Simulation summary

zirconium tin platinum telluride (ZrSnPtTe6) (Cm)
functional: rVV10
cell volume per atom: 31 Å3/atom

In2SeS (R3m)
functional: rev-vdW-DF2
cell volume per atom: 28 Å3/atom